DFT results

Within LDA, Al₂O₃ (No. 160) ((101̄0) in-plane biaxial strain of +2.4%, no out-of-plane cell relaxation) is found to have a calculated Eg of 3.84 eV. In the lab, unstrained Al2O3 (phase not stated) shows a band gap of 8.7 eV (approximate value).